Computed values

## scandium indium gallium nitride Sc3In3GaN7 (R3m)
PET-OMat-S (machine-learned potential) results
bulk modulus: 178 GPa

## Ni6BiSb (Cmmm)
MACE-MPA-0 (machine-learned potential) results
bulk modulus: 145 GPa

## Ru4Ni2AlIn5 intermetallic (I4/mmm)
MACE-MPA-0 (machine-learned potential) results
bulk modulus: 143 GPa

## zirconium titanium niobium nitride ZrTi2NbN4 (P4/mmm)
SevenNet-0 (machine-learned potential) results
bulk modulus: 288 GPa

## Hf4CN3 (Cmmm)
PET-OMAD-S (machine-learned potential) results
bulk modulus: 258 GPa

## Zr2AuAg intermetallic (Cmmm)
PBEsol results
bulk modulus: 131 GPa

## TiHf2S4Se2 (P-3m1)
rVV10 results
bulk modulus: 39 GPa

## ordered CaS0.25Se0.75 (P4/mmm)
PBEsol results
bulk modulus: 54 GPa